DFT results

K3VO4·7H2O (space group P2_1, no. 4) by r2SCAN -> volume 10.5 Å³ per atom